{"compound": "the reaction CC(CF3)O* → CF3CO* + C* on Rh(211)", "method": "harmonic transition-state theory on optB88-vdW//rev-vdW-DF2", "remark": "the same calculation in rev-vdW-DF2 missed its lab check on barriers", "decadic logarithm of the forward rate coefficient in s⁻¹ at 200 °C": 2.2, "decadic logarithm of the forward rate coefficient in s⁻¹ at 300 °C": 4.1, "decadic logarithm of the forward rate coefficient in s⁻¹ at 400 °C": 5.5, "lg(k_rev/s⁻¹) at 300 °C, site-normalised, unit coverages": 3.0}